| Crystal | Space group | Case | Method | Result |
|---|---|---|---|---|
| AuSe | P21/c | - | r2SCAN+D4 | shear modulus 14 GPa; Young's modulus 38 GPa |
| V4Mn3Al | R3m | - | r2SCAN, quasi-harmonic to first order | mean linear thermal expansion at 300 K by r2SCAN 13.5 10⁻⁶/K; mean linear thermal expansion from 300 to 1000 K by r2SCAN 14.6 10⁻⁶/K; mean Grüneisen parameter at 300 K by r2SCAN 1.36; thermal pressure coefficient at 300 K by r2SCAN 3.89 MPa/K |
| Cs2TlCdGaSe4 | P212121 | - | HSE | calculated band gap 2.73 eV |
| CrVO4-type InPO4 | Cmcm | wavelength: 150, thickness: 2000, diameter: 80, bias: 5, gap: HSE06, bands: semilocal | HSE06, with r2SCAN's spin-orbit correction | calculated band gap in the photodiode 4.47 eV |